Simulation summary

formula, symmetry, case, functional, remark, result
β-Si3N4, -, "Sb_{N}, charge -1, spin 1/2, on the N site with 3 Si at a mean 1.74 Å, about Cs symmetry, nucleus: N with 3 Si at 1.73 to 1.77 Å, 3.09 Å from the atom with the most spin", r2SCAN on HSE06 geometries, this charge is never the stable one; in a test radical the isotropic part was over 25% off the all-electron value, ¹⁴N Fermi contact hyperfine constant 28.7 MHz; axial part b of the ¹⁴N hyperfine interaction (A∥ = a_iso + 2b) 1.86 MHz
AlN, -, "As_{Al}, charge -1, spin 1/2, about Cs symmetry, nucleus: N with 3 Al at 1.82 to 1.83 Å, 2.49 Å from the atom with the most spin", r2SCAN on HSE06 geometries, this charge is never the stable one; in a test radical the isotropic part was over 25% off the all-electron value, ¹⁴N Fermi contact hyperfine constant 61.4 MHz; axial part b of the ¹⁴N hyperfine interaction (A∥ = a_iso + 2b) 10.2 MHz
GaN, -, "Na_{Ga}, charge 0, spin 1, about Cs symmetry, nucleus: N with 3 Ga at 1.87 to 1.88 Å and 1 Na at 2.18 Å, 3.64 Å from the atom with the most spin", hybrid DFT (HSE06), -, ¹⁴N Fermi contact hyperfine constant 1.82 MHz; axial part b of the ¹⁴N hyperfine interaction (A∥ = a_iso + 2b) 1.45 MHz; ¹⁴N NQCC -2.08 MHz; asymmetry parameter η 0.04; local spin population from Voronoi analysis 0.058 electrons; l = 0 projected spin population in the atom's PAW sphere 0.002 electrons
BN, F-43m, "V_{B}, charge 0, spin 3/2, about Td symmetry, nucleus: N with 4 B at 1.56 to 1.58 Å, 2.45 Å from the atom with the most spin, mean of 12 alike", hybrid DFT (HSE06), -, ¹⁴N Fermi contact hyperfine constant 2.25 MHz; axial part b of the ¹⁴N hyperfine interaction (A∥ = a_iso + 2b) 0.84 MHz; ¹⁴N NQCC 0.20 MHz; asymmetry parameter η 0.01; local spin population from Voronoi analysis 0.038 electrons; l = 0 projected spin population in the atom's PAW sphere 0.003 electrons
baddeleyite-type HfO2, -, "N_{O}-N_{O} complex, charge +1, spin 1/2, on the O site with 3 Hf at a mean 2.08 Å and the O site with 3 Hf at a mean 2.08 Å, about C1 symmetry, nucleus: N with 1 N at 1.36 Å and 3 Hf at 2.19 to 2.20 Å, part of the defect, 1.36 Å from the atom with the most spin", r2SCAN on HSE06 geometries, in a test radical the isotropic part was over 25% off the all-electron value, ¹⁴N Fermi contact hyperfine constant 10.7 MHz; axial part b of the ¹⁴N hyperfine interaction (A∥ = a_iso + 2b) 12.6 MHz
sinoite (Si2N2O), -, "Zn_{Si}, charge +1, spin 3/2, about C1 symmetry, nucleus: N with 2 Si at 1.74 to 1.75 Å and 1 Zn at 1.97 Å, with the most spin, mean of 2 alike", PBEsol on HSE06 geometries, not fully relaxed, ¹⁴N Fermi contact hyperfine constant 7.15 MHz; axial part b of the ¹⁴N hyperfine interaction (A∥ = a_iso + 2b) 8.67 MHz; ¹⁴N NQCC 2.80 MHz; local spin population from Voronoi analysis 0.632 electrons
InGaZnO4, P2/m, "N_{O}-Li_{Zn} complex, Ga and Zn ordered in rows, charge +1, spin 1/2, on the O site with 2 Ga and 2 Zn at a mean 2.03 Å, about C1 symmetry, nucleus: N with 1 O at 1.35 Å and 2 Ga at 1.90 to 2.10 Å, part of the defect and with the most spin", DD-PBE0 on HSE06 geometries, this charge is never the stable one, ¹⁴N Fermi contact hyperfine constant 20.4 MHz; axial part b of the ¹⁴N hyperfine interaction (A∥ = a_iso + 2b) 27.4 MHz; ¹⁴N NQCC -4.70 MHz; local spin population from Voronoi analysis 0.517 electrons
α-quartz SiO2, P3221, "Cu_{i}-N_{O} complex, charge +2, spin 1, about C1 symmetry, nucleus: N with 2 Si at 1.76 to 1.77 Å and 1 Cu at 1.85 Å, part of the defect and with the most spin", DD-PBE0 on HSE06 geometries, -, ¹⁴N Fermi contact hyperfine constant 24.7 MHz; axial part b of the ¹⁴N hyperfine interaction (A∥ = a_iso + 2b) 19.5 MHz; ¹⁴N NQCC 5.06 MHz; local spin population from Voronoi analysis 0.942 electrons
4H-SiC, P63mc, "interstitial N next to interstitial N, 4H polytype, charge -1, spin 1/2, about C1 symmetry, nucleus: N with 1 C at 1.40 Å and 2 Si at 1.68 to 1.76 Å, part of the defect, 2.17 Å from the atom with the most spin", PBEsol on HSE06 geometries, this charge is never the stable one, ¹⁴N Fermi contact hyperfine constant 1.30 MHz; axial part b of the ¹⁴N hyperfine interaction (A∥ = a_iso + 2b) 4.24 MHz; ¹⁴N NQCC 2.10 MHz; local spin population from Voronoi analysis 0.083 electrons